formula & symmetry & theory & formation energy from the elements [eV/atom] \\
\hline
Al₅SiTe₄ & I4/m & HSE & -0.2 \\